Simulation summary

Crystal & Case & Functional & Remark & Result \\
\hline
bare Ru(0001) & O atom (bonded to C, and to Ru of the surface; accepting an H bond from O) of intact adsorbed hexafluoroacetylacetone (enol), coverage 0.99 per nm² & r2SCAN+rVV10 & - & oxygen–carbon bond length 1.39 angstrom; distance from adsorbate O to the bonded surface Ru atom 2.05 angstrom; H···A hydrogen-bond length (accepted from O) 1.60 angstrom; perpendicular height above the outermost heavy atom of the adsorbate-free substrate 2.0 angstrom \\
SiO₂(101) (α-cristobalite, 4.9 NH₂/nm²) & band of the Si-N stretch of NH2 bonded to Si (mixed with the motion of the slab's own bonds; one mode per cell) at the reacting site after the step N-H* + Hf(NEtMe)4 → N-Hf(NEtMe)3* + HNEtMe, 1.6 nm² surface cell & rev-vdW-DF2 & such values missed their lab check in r2SCAN+rVV10; one of several forms of this termination; the product may have lower forms & harmonic vibrational wavenumber ν̃ 900 1/cm \\